{"compound": "Zn4MnSe4Te", "space_group": "I-4", "system": "on the lattice of Cd4MnSe4Te", "method": "HSE06", "avg. NN distance rNN [Å]": 2.636, "average distance from the Zn site to its 4 nearest neighbors [Å]": 2.666}